DFT results

| Formula | Space group | Functional | Formation enthalpy [eV per atom] |
|---|---|---|---|
| rhombohedral La₂LuAlS₆ | R3 | optB88-vdW | -2.08 |
| orthorhombic CdMg₄S₂Se₃ | Imm2 | mBEEF | -1.35 |
| Ti2Co3Al | R-3m | PET-OMat-S (machine-learned potential) | -0.42 |
| tetragonal Hf₂Zr₃Cu | P4/mmm | PET-OMat-S (machine-learned potential) | -0.05 |
| trigonal Cs₂Mg₂Si₂O₇ | P3̄1m | DFT (PBEsol) | -2.49 |
| trigonal MgYZnGe₂ | P3m1 | hybrid DFT (HSE06) | -0.46 |
| cubic Pd₇In | Fm3̄m | DFT (LDA) | -0.24 |
| Ta7NbMo4 | I4/mmm | DFT (r2SCAN) | -0.13 |